compound	space group	system	functional	result
AuGeP	Cc	-	r2SCAN+rVV10	E_f -0.17 eV atom⁻¹
Mn5Be3Si7	Fmm2	double counting: fixed, bands: r2scan, kelvin: 600	r2SCAN+DMFT at 600 K with a fixed double counting, paramagnetic	paramagnetic DMFT band gap 0.0 eV; DMFT mass enhancement 1/Z 1.36; Sommerfeld coefficient γ per formula unit from DMFT 25.0 mJ/(mol K²); maximum persistent local moment μ_loc (one Cartesian component, paramagnetic DMFT) 0.31 μ_B; highest DMFT-calculated instantaneous local moment along the quantization axis 1.71 μ_B
Bi2SnBe	P3m1	-	r2SCAN+rVV10	E_f 0.04 eV atom⁻¹
B5C2	P21/c	-	DFT-r2SCAN	V/N 7.0 Å^3/atom
Zn4SbSe2I	I-42m	-	r2SCANh	theoretical direct band gap 1.76 eV; theoretical SOC-corrected band gap 1.54 eV; calculated density 5.24 g/cm3; energy relative to competing phases 46 meV/atom
InCuBa2S4	P21/c	-	DFT-r2SCAN	V/N 25.9 Å^3/atom
Pt3CaP2F2	C2/m	NSP calculation	DFT-r2SCAN	calculated density 9.81 g/cm3; cohesive energy (E_coh) 5.31 eV atom⁻¹; density of states at the Fermi level 0.22 per eV per atom
TiSbCO5	C2/m	-	r2SCAN+U+rVV10	calculated density 4.45 g/cm3; energy relative to competing phases 79 meV/atom
CoLi3H6	C2/m	-	DFT-r2SCAN	theoretical band-gap energy 2.91 eV
PbAgAu2	Fm-3m	(331) surface	r2SCAN+rVV10	E_surf 0.85 J m-2
ZnI2	I-42d	-	DFT-r2SCAN	magnetic moment per atom 0.00 μB per atom
YBiIrSe5	P-1	-	r2SCAN+rVV10	theoretical direct band gap 0.41 eV